When monoclinic Pd-In-Al compound Pd₈InAl₂ (C2/m) is calculated with r2SCAN, the plasma frequency is 5.36 eV, the √⟨v_F²⟩ is 6.93 ×10⁵ m/s, the product of electrical resistivity ρ and carrier mean free path λ is 12.5 ×10⁻¹⁶ Ω m², the ωp,min is 5.00 eV, the Drude plasma energy (maximum over directions) is 5.96 eV and the product of resistivity and electron mean free path along the most favourable axis is 10.1 ×10⁻¹⁶ Ω m². We ran r2SCAN on tetragonal Zr-Rh-Ag compound Zr₄RhAg (P4/mmm) and found that its electronic DOS at the Fermi energy is 0.60 per eV per atom. When Cs2AgNpO6 (I4/mmm) is calculated with r2SCAN (remark: Its Ag is formally divalent, but has no moment here. Opposed spins weren't tried, and may lie lower and have a far wider gap, so this state and its values may be false), the formation enthalpy is -1.86 eV/atom. We ran r2SCAN on hexagonal Ti₄SnPN₂ (P-6m2) and found that its average Ti Bader charge is 1.53 e, its average Sn Bader charge is -0.93 e, its average P Bader charge is -1.38 e and its average N Bader charge is -1.91 e. We ran HSE06 on Sr4Zr4O11 (Pm) and found that its calculated minimum vertical gap between the valence and conduction bands is 0.83 eV, its calculated SOC-corrected band gap is 0.73 eV and its calculated smallest same-k valence-to-conduction gap with SOC is 0.83 eV. We ran r2SCAN on tetragonal Nb-W-Pt compound NbWPt₁₄ (P4/mmm) and found that its reflectivity at 450 nm is 66 %, its reflectivity at 550 nm is 68 %, its reflectivity at 633 nm is 72 % and its reflectivity at 650 nm is 72 %. When triclinic Ni₂GaSeS₂ (P1) is calculated with r2SCAN, the elastic modulus c45 is -0.2 GPa, the elastic modulus c46 is -10.9 GPa and the elastic modulus c56 is -0.8 GPa. We ran r2SCAN+rVV10 on In2BiSb (P-4m2) and found that its elastic modulus c11 is 72.4 GPa, its elastic modulus c12 is 19.7 GPa, its elastic modulus c13 is 33.4 GPa, its elastic modulus c33 is 59.2 GPa, its elastic modulus c44 is 25.7 GPa and its elastic modulus c66 is 12.5 GPa. We ran r2SCAN+U on orthorhombic nickel palladium oxide (NiPdO₃) (Imm2) and found that its elastic modulus c11 is 313 GPa, its elastic modulus c12 is 63.2 GPa, its elastic modulus c13 is 121 GPa, its elastic modulus c22 is 402 GPa, its elastic modulus c23 is 69.8 GPa and its elastic modulus c33 is 224 GPa. We ran r2SCAN on orthorhombic nickel cobalt telluride (Ni₂CoTe₂) (Ibam) and found that its Re(ε) at 633 nm is -5.5 and its Im(ε) at 633 nm is 21. We ran r2SCAN on orthorhombic palladium gold germanide (Pd₈AuGe₂) (Immm) and found that its per-atom electron population of the occupied Ge(4p) states is 2.6 and its EF-referenced center of mass of the occupied Ge 4p partial DOS is -4.31 eV. We ran r2SCAN+U on Ca2PuO5 (C2/c) and found that its net spin moment is 0.00 μB/atom.